Simulation summary

| compound | symmetry | functional | result |
|---|---|---|---|
| Sr$_2$HfSnO$_6$ | No. 14 | HSE06 | calculated direct band gap 6.02 eV; calculated band-gap energy (incl. SOC) 5.96 eV; calculated lowest direct energy gap with spin–orbit effects 6.02 eV |
| La2Pd3GeSi4 | P-4m2 | r2SCAN | unscreened Drude plasma energy 4.01 eV; unscreened plasma energy (minimum over polarisation directions) 2.51 eV; lowest plasmon frequency 15.35 eV; plasmonic figure of merit −ε′/ε″ at 633 nm 0.05; solar-weighted absorptance of an optically thick sample 42 %; luminous transmittance of a 10 nm thick film 26 % |
| Ra$_2$YbSbO$_6$ | No. 225 | r2SCAN | formation energy per atom -2.77 eV atom⁻¹ |
| C$_2$H$_6$BiN$_9$OS | No. 2 | r²SCAN+rVV10 | electric field gradient V$_{zz}$ at Bi -12.3 ×10²¹ V/m²; EFG asymmetry (Bi) 0.65; Bi NQCC (absolute value) 126 MHz; position of the highest-frequency peak in the bismuth NQR spectrum 20.2 MHz; electric field gradient V$_{zz}$ at O 16.4 ×10²¹ V/m²; EFG asymmetry (O) 0.17 |
| Na3Li3CdI8 | R-3m | r²SCAN+rVV10 | distance to the convex hull 8 meV per atom; cohesive energy E$_c$ 2.68 eV atom⁻¹; volumetric mass density 4.32 g/cm^3; formation enthalpy with spin-orbit coupling -1.254 eV atom⁻¹ |
| Cu$_2$InRuO$_6$ | No. 2 | r2SCAN | stiffness coefficient c$_{24}$ -11.3 GPa; stiffness coefficient c$_{25}$ -15.9 GPa; stiffness coefficient c$_{26}$ -12.3 GPa; stiffness coefficient c$_{34}$ -6.2 GPa; stiffness coefficient c$_{35}$ -16.3 GPa; stiffness coefficient c$_{36}$ -18.2 GPa |
| type III KGdP$_4$O$_{12}$ | - | r2SCAN | stiffness coefficient c$_{46}$ -3.6 GPa |
| NiGe$_3$P$_4$ | No. 121 | r2SCAN | K$_0$ 92 GPa |
| WPt$_5$Cu$_2$ | No. 139 | r2SCAN | stiffness coefficient c$_{11}$ 348 GPa; stiffness coefficient c$_{12}$ 191 GPa; stiffness coefficient c$_{13}$ 209 GPa; stiffness coefficient c$_{33}$ 286 GPa; stiffness coefficient c$_{44}$ 104 GPa; stiffness coefficient c$_{66}$ 130 GPa |
| FrK$_5$Cl$_6$ | No. 12 | r²SCAN+rVV10 | NN K–Cl separation 3.01 angstrom; NN Fr–Cl separation 3.39 angstrom |
| BiRuO$_4$ | No. 7 | r2SCAN | magnitude of m$_s$(Ru) with SOC 1.18 Bohr magnetons |
| HgAsP | No. 160 | r²SCAN+rVV10 | valence-band separation E$_{v1}$ − E$_{v2}$ 1.02 eV |
| FrCmSe$_4$ | No. 125 | r²SCAN+rVV10 | E(VB) − E(VB−1) in the spin channel of the valence-band maximum 0.57 eV |
| LaMgGe | No. 62 | r2SCAN | resistivity–mean free path product along the worst axis 44.2 ×10⁻¹⁶ Ω m²; spin polarisation of the current 17 % |
| YScPtAg | No. 99 | r2SCAN | width of the hyperbolic frequency range 0.00 eV; average interband ε₂ between 800 and 2500 nm 18 |
| NbMn4Ni15 | P4/mmm | r2SCAN | Nb 4d PDOS per atom integrated over occupied states 4.4; DOS-weighted average of E − E$_F$ over occupied Nb 4d states -3.63 eV; Mn 3d PDOS per atom integrated over occupied states 5.7; DOS-weighted average of E − E$_F$ over occupied Mn 3d states -2.60 eV; Ni 3d PDOS per atom integrated over occupied states 8.8; DOS-weighted average of E − E$_F$ over occupied Ni 3d states -2.19 eV |